Aluminum replacing zirconium in baddeleyite (ZrO2) (charge 0, spin 1/2, about C1 symmetry, nucleus: Zr with 7 O at 2.03 to 2.34 Å, 2.34 Å from the atom with the most spin) was studied in DFT-HSE06 (remark: a lower, rearranged state exists; the isotropic part is numerically unsure by about 3 MHz; the isotropic part lacks core polarization), where its ⁹¹Zr hyperfine interaction tensor eigenvalue closest to zero equals 8.17 MHz, its intermediate-magnitude principal value of the ⁹¹Zr hyperfine tensor equals 8.59 MHz and its ⁹¹Zr principal hyperfine coupling constant of largest magnitude equals 10.3 MHz.